Computed values

Crystal; Space group; Case; Theory; Total magnetization of the cell [Bohr magnetons]; Largest atomic spin magnetic moment [Bohr magnetons]
ordered Sn0.5Ge1.5SiN4; Pm, monoclinic; C on the N site (C_N) (site 1 of 8), doped with 6.25% carbon; PBEsol; 1; 0.230
willemite-II Si3N4; I-43d, cubic; neutral N vacancy (V_N), cell size N_atoms = 28; PBE+D3(BJ); 1; 0.206
Cs2SiAs2; Ibam, orthorhombic; Sn on the As site (Sn_As), doped with 25% tin; r²SCAN; 1; 0.198
CdZn2In2O6; R3m; neutral Zn-on-In antisite (5-fold site), 44-atom cell; PBE; 1; 0.414